## 4H-SiC (P63mc), Ag on Si's site, 4H polytype, charge -1, spin 1, on the hexagonal site of Si, about C3v symmetry, nucleus: Si with 4 C at 1.84 to 1.90 Å, 1.84 Å from the atom with the most spin, mean of 6 alike
HSE06 results
remark: the isotropic part lacks core polarization
isotropic ²⁹Si hyperfine coupling a: 8.26 MHz
axial ²⁹Si hyperfine coupling b (A∥ = a + 2b): -0.33 MHz

## silicon, vanadium in an interstitial position next to a substitutional gold atom, charge -1, spin 3/2, about C3v symmetry, nucleus: Si with 4 Si at 2.35 to 2.36 Å, 6.09 Å from the atom with the most spin, mean of 6 alike
HSE06 results
remark: sensitive to the k-mesh; the isotropic part lacks core polarization
isotropic ²⁹Si hyperfine coupling a: 3.00 MHz
axial ²⁹Si hyperfine coupling b (A∥ = a + 2b): 0.34 MHz